Calculations on polar orthorhombic (Pca21) ZrO2 with Ga on 12.5% of the cation sites and compensating vacancies on 3.12% of the O sites (clamped to the polar phase's (001) plane at -2% biaxial strain, in its own lowest orientation, one quasi-random Zr28Ga4O62 cell) with r²SCAN+rVV10 yield an average QTAIM atomic charge of Ga of 2.00 e, an average QTAIM atomic charge of Zr of 2.68 e and an average QTAIM atomic charge of O of -1.34 e.
Calculations on ZB GaN containing 4.17% beryllium and 4.17% hafnium (cation basis) (cell and ions relaxed to zero stress, single Ga44Be2Hf2N48 SQS cell) with r²SCAN+rVV10 yield an average QTAIM atomic charge of Ga of 1.65 e, an average QTAIM atomic charge of Hf of 2.32 e, an average QTAIM atomic charge of Be of 1.73 e and an average QTAIM atomic charge of N of -1.68 e.
Calculations on layered hexagonal GaN co-doped with 4.17 cat% Be and 4.17 cat% Sn, held flat (cell and ions relaxed to zero stress, single Ga44Be2Sn2N48 SQS cell) with r²SCAN+rVV10 yield an average QTAIM atomic charge of Ga of 1.70 e, an average QTAIM atomic charge of Be of 1.74 e, an average QTAIM atomic charge of Sn of 2.16 e and an average QTAIM atomic charge of N of -1.72 e.
Calculations on ZB GaN containing 16.7% strontium and 16.7% hafnium (cation basis) (cell and ions relaxed to zero stress, single Ga32Sr8Hf8N48 SQS cell) with r²SCAN+rVV10 yield an average QTAIM atomic charge of Ga of 1.60 e, an average QTAIM atomic charge of Hf of 2.29 e, an average QTAIM atomic charge of Sr of 1.45 e and an average QTAIM atomic charge of N of -1.69 e.
With r²SCAN+rVV10, we obtain for wurtzite GaN with Zn on 8.33% of the cation sites and Zr on 8.33% of the cation sites ((0001) film at -2% biaxial strain, one quasi-random Ga40Zn4Zr4N48 cell) an average QTAIM atomic charge of Ga of 1.67 e.
With r²SCAN+rVV10, we obtain for wurtzite GaN doped with 4.17% Cr on the cation sites (cell and ions relaxed to zero stress, single Ga46Cr2N48 SQS cell) an average QTAIM atomic charge of Ga of 1.67 e, an average QTAIM atomic charge of Cr of 1.60 e and an average QTAIM atomic charge of N of -1.66 e.
Calculations on wurtzite GaN with 8.33% of the anions replaced by P (no external stress, supercell composition Ga48P4N44) with r²SCAN+rVV10 yield an average QTAIM atomic charge of Ga of 1.61 e, an average QTAIM atomic charge of N of -1.65 e and an average QTAIM atomic charge of P of -1.13 e.
Calculations on wurtzite GaN with Be on 25% of the cation sites and Zr on 25% of the cation sites (stress-free, one quasi-random Ga24Be12Zr12N48 cell) with r²SCAN+rVV10 yield an average QTAIM atomic charge of Ga of 1.63 e, an average QTAIM atomic charge of Be of 1.73 e, an average QTAIM atomic charge of Zr of 2.31 e and an average QTAIM atomic charge of N of -1.82 e.